Calculated properties

| crystal | case | method | remark | result |
|---|---|---|---|---|
| an O vacancy in amorphous In-Ga oxide (In:Ga = 3:1) | 180-atom sample no. 8 | HSE06 (relaxed in HSE06) + transition-state theory with r2SCAN prefactors | a learned potential made the glass; not checked against measurements; corrected for the glass's own relaxation | log10 of the diffusivity's Arrhenius prefactor in cm²/s (charge +2, 100 to 400 °C) 0.6 |
| interstitial H in amorphous In2O3 | 180-atom sample no. 3 | DD-PBE0 + transition-state theory with r2SCAN prefactors | a learned potential made the glass; the activation energy is too high, to judge by measurements | log10 of the diffusivity's Arrhenius prefactor in cm²/s (charge +1, 100 to 400 °C) -1.8 |
| interstitial H in amorphous InGaZnO4 of low density (5.24 g/cm³) | 168-atom sample no. 6 | HSE06 (relaxed in HSE06) + transition-state theory with r2SCAN prefactors | a learned potential made the glass; the activation energy is too high, to judge by measurements | log10 of the diffusivity's Arrhenius prefactor in cm²/s (charge +1, 100 to 400 °C) -1.3 |